DFT results

At the r²SCAN with semicore states level, an O atom (bonded to 3 In and 1 Zn at 2.07 to 2.20 Å) in amorphous indium-zinc oxide (2:1 In:Zn) (melt-quench model no. 8, without defects) (remark: such values missed their lab check; a learned potential made the glass) shows a ¹⁷O quadrupole coupling constant (C_Q) of 3.22 MHz.
At the r²SCAN level, an O atom (bonded to 3 Ga; 3.06 Å from the defect) at an O vacancy holding one H (charge -1; as H on metal; the missing O was bonded to 3 Ga; nearest metals Ga at 1.7 Å, Ga at 1.7 Å, Ga at 1.7 Å, Ga at 3.5 Å and Ga at 3.7 Å) in In-Ga-Zn oxide (amorphous, 1:4:1 metal atomic ratio) (remark: such values missed their lab check; a learned potential made the glass; metals trap two of the electrons, and in HSE06 such forms are almost never as stable as charge +1; the sign means little, as η is near 1) shows a ¹⁷O quadrupole coupling constant (C_Q) of -4.96 MHz and a quadrupolar asymmetry of 0.99.
According to r²SCAN, an O atom (bonded to 3 In; 3.16 Å from the defect) at an O vacancy (charge 0; the missing O was bonded to 4 In; nearest metals In at 1.9 Å, In at 2.2 Å, In at 2.3 Å, In at 2.7 Å and In at 3.9 Å) in amorphous In-Ga-Zn oxide (In:Ga:Zn = 4:1:1) (remark: such values missed their lab check; a learned potential made the glass) has a ¹⁷O quadrupole coupling constant (C_Q) of 5.23 MHz and a quadrupolar asymmetry of 0.29.
According to LAK on r²SCAN geometries, an O atom (bonded to 4 In at 2.13 to 2.34 Å) in amorphous indium-gallium oxide (1:2 In:Ga) (melt-quench model no. 6, without defects) (remark: such values missed their lab check; a learned potential made the glass) has a ¹⁷O quadrupole coupling constant (C_Q) of -2.91 MHz.
At the r²SCAN with semicore states level, an O atom (bonded to 1 In and 2 Ga at 1.80 to 2.16 Å) in amorphous indium-gallium oxide (1:5 In:Ga) (melt-quench model no. 5, without defects) (remark: such values missed their lab check; a learned potential made the glass) shows a ¹⁷O quadrupole coupling constant (C_Q) of 5.03 MHz.
At the LAK on r²SCAN geometries level, an O atom (bonded to 1 Ga and 3 Zn; 3.31 Å from the defect) at an O vacancy with one H 2.4 Å away (charge -1; as H on metal; the missing O was bonded to 2 Ga and 1 Zn; the metals nearest to the vacant site are Zn at 1.4 Å, Ga at 1.4 Å, Ga at 2.0 Å, Zn at 3.4 Å and Zn at 3.7 Å) in a-InGaZnO4 cooled at a rate of 3 × 10¹² K/s (remark: such values missed their lab check; a learned potential made the glass; it may ionize in a larger cell; metals trap two of the electrons, and in HSE06 such forms are almost never as stable as charge +1) shows a ¹⁷O quadrupole coupling constant (C_Q) of -2.67 MHz.
According to LAK on r²SCAN geometries, an O atom (bonded to 2 Ga and 2 Zn; 3.74 Å from the defect) at interstitial H (charge -1; as a hydroxyl; nearest metals Ga at 2.3 Å, Zn at 2.4 Å, In at 3.0 Å, Ga at 3.1 Å and In at 3.1 Å) in In-Ga-Zn oxide (amorphous, 1:1:2 metal atomic ratio) (remark: such values missed their lab check; a learned potential made the glass; it may ionize in a larger cell; metals trap two of the electrons, and in HSE06 such forms are almost never as stable as charge +1) has a ¹⁷O quadrupole coupling constant (C_Q) of 2.94 MHz.
According to LAK on r²SCAN geometries, an O atom (bonded to 2 Ga and 1 Zn; 2.67 Å from the defect) at interstitial H (charge -1; as a hydroxyl; nearest metals Zn at 2.4 Å, Zn at 2.4 Å, Zn at 2.7 Å, Zn at 2.9 Å and Ga at 3.3 Å) in amorphous gallium-zinc oxide (1:2 Ga:Zn) (remark: such values missed their lab check; a learned potential made the glass; metals trap two of the electrons, and in HSE06 such forms are almost never as stable as charge +1; includes a lasting rearrangement of the glass) has a ¹⁷O quadrupole coupling constant (C_Q) of 5.25 MHz.
At the HSE06 on r²SCAN geometries level, an O atom (bonded to 1 In and 2 Ga; 3.13 Å from the defect) at an O vacancy (charge 0; the missing O was bonded to 2 In and 1 Ga; nearest metals In at 1.9 Å, In at 2.1 Å, Ga at 2.2 Å, In at 3.6 Å and In at 3.6 Å) in amorphous indium-gallium oxide (2:1 In:Ga) (remark: such values missed their lab check; a learned potential made the glass; it may ionize in a larger cell) shows a ¹⁷O quadrupole coupling constant (C_Q) of 6.34 MHz.
At the r²SCAN level, an O atom (bonded to 2 In, 1 Ga and 1 Zn; 3.49 Å from the defect) at an O vacancy with one H 2.3 Å away (charge -1; as H on metal; the missing O was bonded to 2 In and 2 Ga; the metals nearest to the vacant site are In at 1.8 Å, Ga at 2.2 Å, In at 2.4 Å, Ga at 2.4 Å and In at 2.8 Å) in amorphous In-Ga-Zn oxide (In:Ga:Zn = 3:2:1) (remark: such values missed their lab check; a learned potential made the glass; metals trap two of the electrons, and in HSE06 such forms are almost never as stable as charge +1; the sign means little, as η is near 1) shows a ¹⁷O quadrupole coupling constant (C_Q) of 2.22 MHz and a quadrupolar asymmetry of 0.93.
At the LAK on r²SCAN geometries level, an O atom (bonded to 2 In and 2 Zn at 1.91 to 2.19 Å) in In-Ga-Zn oxide (amorphous, 2:1:3 metal atomic ratio) (melt-quench model no. 5, without defects) (remark: such values missed their lab check; a learned potential made the glass) shows a ¹⁷O quadrupole coupling constant (C_Q) of -2.77 MHz.
According to HSE06 on r²SCAN geometries, an O atom (bonded to 2 In and 1 Zn; 3.00 Å from the defect) at an O vacancy holding one H (charge +1; as H on metal; the missing O was bonded to 1 In and 3 Zn; nearest metals In at 1.8 Å, Zn at 2.1 Å, Zn at 2.3 Å, Zn at 3.1 Å and Zn at 3.3 Å) in amorphous indium-zinc oxide (1:1 In:Zn) (remark: such values missed their lab check; a learned potential made the glass; includes a lasting rearrangement of the glass) has a ¹⁷O quadrupole coupling constant (C_Q) of 5.47 MHz.